DFT results

compound & space group & functional & volume per atom [Å3/atom] \\
\hline
NbTiO4 & I-4m2 & PET-OMat-S (machine-learned potential) & 12.9 \\